Simulation summary

formula, space group, case, functional, result
Hf4SnN3, P63/mmc, (10-10) surface, r2SCAN, E_vac − E_F 3.0 eV
monoclinic Cu2GeS3, Cc, -, r2SCAN+rVV10, bulk modulus 86 GPa
AsSc₃Se₂, Immm, -, r2SCAN+rVV10, ΔE_f -1.8 eV per atom
Cl₁₅Li₂MnZr₆, I4/mmm, -, r2SCAN+rVV10, shear modulus of elasticity 22 GPa; Young's modulus 54 GPa